DFT-r2SCAN predicts that Li_Mg in Mg₂Sc (P6₃/mmc) (1 out of 16) has a cell parameter a of 3.230 Å, a unit-cell edge length c of 15.66 Å, a mean distance between the dopant and its 12 nearest neighbours of 3.222 Å and a relative change in mean atomic volume of -0.389 %. DFT-PBE predicts that As_S in Li₅CuO₂S (P4/mmm) (1 out of 4) (remark: doubtful) has a net μ_spin per cell of 0.333 Bohr magnetons and a maximum spin magnetic moment on a single atom of 0.103 Bohr magnetons. DFT-r2SCAN gives the (100) surface of GaAl2SbAs2 (I-4m2) (6.3 Å film) an EA of 4.87 eV. PET-OMat-S (machine-learned potential) predicts that the (0001) surface of MnFe2 (P-3m1) (7.1 Å film) has an E_surf of 2.79 J/m^2. DFT-HSE06 predicts that a sheet of MoSTe (remark: doubtful) has an EA of 3.29 eV. DFT-PBEsol predicts that Sb_Pb (next to 6 Mg and 6 Pb) in MgPb₂ (P6̄m2) (1 out of 16) has a cell parameter a of 3.483 Å, a unit-cell edge length c of 15.54 Å, a mean distance between the dopant and its 12 nearest neighbours of 3.314 Å and a relative change in mean atomic volume of -0.498 %. DFT-PBE gives Ni₄AgZn₅ (P4/mmm) a DOS within ~0.4 eV of EF of 0.383 states/eV per atom. DFT-PBE gives the (010) Ga₂Al₃As₂Sb₃ surface (Cm) (film thickness 6.4 Å) a mean nearest-neighbor separation of 2.563 Å, an extent of the slab's atomic coordinates along the surface normal of 5.021 Å and a shortest interatomic distance d_min of 2.458 Å. DFT-PBE predicts that CdHg₃SeSTe₂ (Cm) has a V/N of 32.6 Å^3/atom. PBE+D3(BJ) gives Cl substituting for S in Hf2SSeTe2 (P3m1) (1 in 4) a cell parameter a of 3.696 Å, a unit-cell edge length c of 13.19 Å, a mean distance between the dopant and its 3 nearest neighbours of 2.705 Å and a relative change in mean atomic volume of 0.333 %. DFT-PBE predicts that Al3InAs4 (P-43m) has a formation energy of -0.41 eV atom⁻¹. DFT-PBEsol predicts that the (112̄0) KSr₂AsI₂ surface (P6̄m2) (film thickness 6.7 Å) has a VBM depth below vacuum of 2.66 eV.